Calculated properties

Formula; Symmetry; System; Theory; Shortest fluorine-ruthenium distance [Å]; Shortest fluorine-titanium distance [Å]; Distance from F to the nearest ideal Ru lattice site (vacant) [Å]
RuTi; Pm-3m; F trapped at a vacancy of Ti, F next to 1 Ru and 4 Ti, one Ru atom moved from its own site to a site of Ti; r2SCAN meta-GGA; 2.13; 2.14; 1.13